r²SCAN+rVV10 gives the reaction Si-N + HCl → Si-Cl + H-N of one molecule with one Si-N bond in amorphous SiCN:H with a hydrogen content of 39 at.% (simulation cell Si36N22C28H54) (one typical 1.77 Å Si–N bond, bonded neighbours: 3 N and 1 C for the target Si, 3 Si for the outgoing N, whose back-bonds lie at 118° and 122° to the bond) (remark: barely checked against measurements; the glass is a bond-switching model; probably about 0.2 eV too low, to judge by coupled cluster on molecules; the highest of 2 saddles) a transition-state energy (relative to the free gas and the empty glass) of 0.31 eV.

r²SCAN+rVV10//rev-vdW-DF2 predicts that SiH adsorbed on Ru(0001) precovered with 11.8 F per nm² (1.02 nm² cell) (remark: the same calculation in rev-vdW-DF2 missed its lab check on clean surfaces; an adsorbed state may be short-lived) has a formation energy (against SiH4(g) and H2(g)) of -0.40 eV and a change in adsorption energy from the clean surface (positive if weaker) of 1.37 eV.